Calculated properties

LiTlBa2Mg4W2O8(PO4)4 (C2)
functional: r2SCAN+rVV10
bulk modulus B: 84 GPa

NdMo6As2Te6 (R-3)
functional: DFT-r2SCAN
bulk modulus B: 67 GPa

PrCoGe2 (Cmcm)
functional: DFT-r2SCAN
bulk modulus B: 96 GPa

TlInSe2 (C2/c)
functional: r2SCAN+rVV10
bulk modulus B: 25 GPa

ordered Hf1.5Zr0.5N (C2/m)
functional: DFT-r2SCAN
bulk modulus B: 179 GPa

La12UIr5O36 (P-1)
functional: DFT-r2SCAN
bulk modulus B: 73 GPa

GaAl2CrVSiO12 (P-1)
functional: DFT-r2SCAN
bulk modulus B: 109 GPa

PtAu7 (Fm-3m)
functional: DFT-r2SCAN
bulk modulus B: 168 GPa